We ran PET-MAD-S 1.6 (machine-learned potential) on Cs2PtF6 in Fm-3m and found that its volume per atom is 20.4 A^3/atom.